Simulation summary

Ag5Ni3 in Amm2 by PBEsol => heat of formation 0.16 eV atom⁻¹
CsGeO6Cl in P312 by LDA => heat of formation -0.88 eV atom⁻¹
BaPbZr2O6 in Amm2 by SevenNet-l3i5 (machine-learned potential) => heat of formation -2.83 eV atom⁻¹
BAl3Sb2As2 in Cmm2 by rev-vdW-DF2 (remark: doubtful: it includes the strain energy of another functional's geometry) => heat of formation -0.06 eV atom⁻¹